Formula; System; Theory; Transition-state interatomic distance of the Ta–C bond made in the reaction [angstrom]; Transition-state interatomic distance of the Al–Cl bond made in the reaction [angstrom]; R(C-Al) in the transition-state geometry, bond broken [angstrom]; R(Ta-Cl) in the transition-state geometry, bond broken [angstrom]; Lower bound on the imaginary frequency of the transition state [cm-1]
hydroxylated (101) surface of α-cristobalite SiO₂, 4.9 OH nm⁻², all single silanols; "reaction O-TaCl4* + AlEt3 → O-TaEtCl3* + AlEt2Cl (ligand swap with a co-reactant; following O-H* + TaCl5 → O-TaCl4* + HCl; the grafted Ta is bonded to one O and one OH of the surface), 1.63 nm² surface cell"; r²SCAN+rVV10; 2.30; 2.24; 2.39; 2.57; 41